Computed values

DD-r²SCAN predicts that the Fe–B complex (Fe_i–B_Si) in Si (in its lowest form at each charge) has a lowest principal elastic dipole moment at charge +1 and EF = Ev (positive sign: defect expands the lattice) of -8.9 eV, an elastic dipole tensor, middle principal component, q = +1, EF at VBM, positive if the defect expands the lattice of -5.6 eV and a largest principal elastic dipole component, q = +1, Fermi level referenced to and set at the VBM (positive sign for lattice dilation) of -5.0 eV.
r2SCAN predicts that an isolated 1.24 nm thick (111) slab of cubic NiSi2 in No. 225 (12 atomic layers, both faces Si-terminated and cut 0.78 Å above the next Ni layer, with 8 Cl atoms/nm² adsorbed in an ordered layer on the top face, 300 K, current along [10-1], by projection on atomic spheres) has a relative contribution of atomic layer 6 from the top (silicon) to the ballistic conductance of 3.0 %, a relative contribution of atomic layer 7 from the top (silicon) to the ballistic conductance of 4.8 %, a relative contribution of atomic layer 8 from the top (nickel) to the ballistic conductance of 12.7 %, a relative contribution of atomic layer 9 from the top (silicon) to the ballistic conductance of 3.8 %, a relative contribution of atomic layer 10 from the top (silicon) to the ballistic conductance of 3.3 % and a relative contribution of atomic layer 11 from the top (nickel) to the ballistic conductance of 19.9 %.
BEEF-vdW on rescaled rev-vdW-DF2 geometries predicts that Sb in place of one Co atom 0.7 Å below the Si-terminated CoSi2(111) surface (Sb relaxes off the site) (remark: the same calculation in rev-vdW-DF2 missed its lab check on pure metals; the thin clean slab is slightly more stable with its upper planes slid) has a reaction energy for substituting Sb for Co, consuming SbH3(g) and releasing 3/2 H2(g) and ferromagnetic Co(s) of -0.36 eV.
rev-vdW-DF2 predicts that SH on Se's site in free-standing monolayer InSe (remark: a shallow level, mostly set by the cell's size; depends on the cell's size; one charge is never the lowest in HSE06 (negative U); such values missed their lab check) has a donor level (+1/0) above Ev of 1.54 eV, a donor level (+1/0) below Ec of -0.08 eV and a defect level ε(+1/0) with respect to the vacuum level of -4.62 eV.
PBEsol on r²SCAN+rVV10 geometries predicts that aluminum- and tantalum-doped TiO2 anatase (4 Al and 4 Ta in place of titanium in 8 formula units) (lowest arrangement found, stress-free, space group P2/c, the ideal anatase cell's axes a ≤ b) (remark: this method missed its lab check) has an ion-clamped dielectric constant in the a direction of 4.05, a high-frequency dielectric constant along b of 4.05 and a high-frequency dielectric constant along c of 4.18.
rev-vdW-DF2//r²SCAN+rVV10 gives the reaction Mo(NtBu)2(NMe2)2 → Mo(NtBu)2(NMe2)* + NMe2* (Mo(NtBu)2(NMe2)2 = bis(tert-butylimido)bis(dimethylamido)molybdenum) at a full inhibitor layer of 3-hexyne (bound by hexyne → C6H9* + ½ H2; 2.8 per nm²) on clean (100) surface of TiN (1.78 nm² cell) (remark: not checked against measurements; an unconfirmed saddle; its electronic state is in doubt; the inhibitors move aside, over an unknown barrier) an ETS relative to the separated reactants of 1.85 eV, an activation energy Ea referenced to the adsorbed state of 2.46 eV and a transition-state destabilization by the inhibitor (positive if raised), inhibited minus uninhibited surface at their respective best sites of 4.02 eV.
r2SCAN gives the γ-line for a rigid shift of 1/3[-12-10] on the (10-10) plane of hexagonal BeO in No. 186 (between atomic planes 1.55 Å apart) (remark: not checked against measurements) an unstable stacking-fault energy, relaxed only along the normal of 2681 mJ/m², a position of the unstable stacking fault as a fraction of the slip vector (normal relaxation only) of 0.5 and an ideal shear strength (atoms relaxed only normal to the slip plane) of 34.36 GPa.
PBE0-D3(BJ)/SMD//B3LYP-D4 with no outer waters gives the aqueous conversion of [Hf(NO2)(OH)3(H2O)2] (distorted octahedral, singlet, ligand bound by 1 O) to [Hf(NO2)(OH)3(H2O)3] (pentagonal bipyramidal, singlet, ligand bound by 1 N) (balanced by liquid water; ligand, in any protonation state: nitrite) (remark: not checked against measurements) a standard ΔG at 25 °C of 37.3 kJ mol⁻¹.
harmonic transition-state theory on optB88-vdW//rev-vdW-DF2 predicts that the reaction Me-amd* → CH3NC(CH3)NCH2* + H* on Rh(111) (Me-amd: N,N'-dimethylacetamidinate) (remark: the same calculation in rev-vdW-DF2 missed its lab check on barriers) has a lg(k_fwd/s⁻¹) at 200 °C of 8.2, a lg(k_fwd/s⁻¹) at 300 °C of 9.0, a lg(k_fwd/s⁻¹) at 400 °C of 9.6 and a log10 of the reverse reaction rate per site in s⁻¹ at unit coverages and 300 °C of 5.8.
rev-vdW-DF2//r²SCAN+rVV10 predicts that the reaction Mo(HCOO)* + HCOOH(g) → Mo(HCOO)2* + 0.5 H2(g) at the added Mo atom (originally bonded to 4 Mo) on Mo(110) surface with an adatom (1.75 nm² cell) (remark: not checked against measurements; a state may be metastable) has a ΔE_uptake of the ligand of -2.38 eV.
RPBE//rev-vdW-DF2 gives the reaction CH3CH2CH2CH* → CH3CH2CH2C* + H* on Ni/Si-terminated NiSi(010) (axes b < a < c) an activation energy from the adsorbed reactant of 0.86 eV.
RPBE-D3//r²SCAN+rVV10 gives Zr(NEtMe)4 adsorbed on α-quartz SiO2(0001) with 9.7 geminal silanols per nm² (coverage 0.70 per nm², intact) (remark: the same calculation in r2SCAN+rVV10 missed its lab check; at best metastable, as a reacted form is lower in r2SCAN+rVV10) an adsorption energy (negative if bound) of -0.75 eV.
LAK on r²SCAN geometries predicts that an O atom (bonded to 2 In and 1 Zn; to 3 In and 1 Zn without the defect; 2.78 Å from the defect) at interstitial H (charge -1; as H on metal; nearest metals In at 1.8 Å, In at 1.9 Å, Ga at 3.1 Å, Ga at 3.2 Å and Zn at 3.4 Å) in a-InGaZnO4 (remark: such values missed their lab check; a learned potential made the glass; usually not the lowest form at this charge; includes a lasting rearrangement of the glass) has a ¹⁷O C_Q of 4.94 MHz.
rev-vdW-DF2//r²SCAN+rVV10 predicts that the reaction O-H* + MoCl5 → O-MoCl4* + HCl on amorphous Ta2O5 with 4.7 OH per 100 Å² of surface (1.27 nm² cell) (remark: r2SCAN+rVV10 missed its lab check on barriers; a higher saddle may lie on the way; one patch of a glass that a learned potential made; other bonds change too; the slab has a lower form) has an ETS relative to the separated reactants of -1.94 eV.
r2SCAN gives interstitial O in amorphous In-Ga-Zn oxide (In:Ga:Zn = 2:1:2) (charge 0, as a peroxide ion, with O bonded to Ga at 2.12 Å, In at 2.23 Å, and O bonded to Ga at 1.94 Å, Zn at 1.97 Å) (remark: a learned potential made the glass) an O–O bond distance of 1.496 Å, a maximum harmonic wavenumber ν̃_max of the defect atoms, host held fixed of 852 cm^-1 and a mean QTAIM charge of those O atoms of -0.73 e.
PBEsol + Kubo-Greenwood gives amorphous Cu80C20 (a-Cu80C20) (melt-quenched, atoms at rest) (remark: the same calculation in r2SCAN missed its lab check on glasses; some light atoms bonded to each other; not fully relaxed; a learned potential made the glass) a zero-temperature resistivity of 139 μΩ-cm.
r²SCAN + spin-orbit coupling + Boltzmann transport with a constant mean free path gives tetragonal InNi2La2 in No. 127 (r2SCAN structure) (remark: the same calculation in r2SCAN missed its lab check; the mean Hall coefficient's sign depends on the scattering that is assumed) an ordinary low-field Hall coefficient RH for B ∥ a at 295 K (negative for electrons) of 2.30 ×10⁻¹⁰ m³/C, an ordinary part of the weak-field Hall coefficient at 295 K for H//c (RH < 0 if electron-like) of 1.22 ×10⁻¹⁰ m³/C and an orientationally averaged weak-field ordinary Hall coefficient at 295 K of 1.94 ×10⁻¹⁰ m³/C.
HSE06 gives tetragonal (P42/nmc) ZrO2 doped with 18.8 at.% Ge (cation basis) (stress-free, one quasi-random Zr26Ge6O64 cell) (remark: not checked against measurements; the tetragonal cell is distorted, and is tetragonal only on average) a shortest lattice parameter of the pseudocubic cell of 5.005 Å, an intermediate pseudocubic lattice constant of 5.046 Å and a largest pseudocubic lattice parameter of 5.283 Å.
transition-state theory on r²SCAN+rVV10 gives the reaction Ru(dmbd)(CO)2* + H2 → RuH(CO)2(dmbd·H)* on amorphous Si3N4 with 4.3 NH2 and 4.3 NH per nm², carrying the product of Ru(dmbd)(CO)3 → Ru(dmbd)(CO)2* + CO (1.16 nm² cell, gas at 10 Pa) (remark: not checked against measurements; a higher saddle may lie on the way; its edge-sharing tetrahedra may be unusually reactive; one patch of a glass that a learned potential made; the slab has a lower form) a log10 of the prefactor of the reaction from the adsorbed state in s⁻¹ at 250 °C of 10.7 and a log10(k/s⁻¹) from the adsorbed state at 250 °C of 2.1.
PBE0-D3(BJ) gives the gas-phase reaction TeEt2 + NH3 → TeEt(NH2) + C2H6 (remark: not checked against measurements) a ΔH(298 K) of reaction of 19.9 kJ mol⁻¹ and a reaction entropy at 298 K and 1 bar of 9 J/(mol K).
optB88-vdW//rev-vdW-DF2 gives Rh(cyclo[CCHCHCHCH]) adsorbed on Al/Rh-terminated RhAl(110) (remark: the same calculation in rev-vdW-DF2 missed its lab check) a formation energy relative to Rh(s), CH4(g) and H2(g) of 6.28 eV.
DD-RSH-CAM predicts that Ga at the C position (Ga_C) in beta-SiC (remark: this method missed its lab check) has a minimum stable charge state of -1 e.
HSE06 + Boltzmann transport with a constant mean free path gives hexagonal Re2N in No. 194 (r2SCAN structure) (remark: not checked against measurements) a transverse orbital magnetoresistance Δρ/ρ at Bλ = 100 T nm (averaged over three axes) of 0.79 %, a transverse orbital magnetoresistance Δρ/ρ at Bλ = 1000 T nm (averaged over three axes) of 20 %, an ordinary (orbital) longitudinal magnetoresistance averaged over three axes at a field–mean-free-path product of 100 T nm of 0.17 % and an ordinary (orbital) longitudinal magnetoresistance averaged over three axes at a field–mean-free-path product of 1000 T nm of 2.2 %.
r²SCAN+rVV10 gives the reaction Si-OH + HF → Si-F + H2O of one molecule with one Si-OH bond in amorphous SiO2 with one OH group per six Si atoms (Si36O75H6 model) (at one 1.6 Å bond picked for a low product, with the attacked Si bonded to 4 O, and the leaving O to 1 H and 1 Si at an angle of 118° to the bond) (remark: the glass is a bond-switching model) a zero-point energy correction to the pre-reaction complex energy (relative to the free gas and the empty glass) of 0.08 eV and a ZPVE correction to the reaction energy (free molecule and guest-free glass as reactants, by-product released to the gas phase) of 0.00 eV.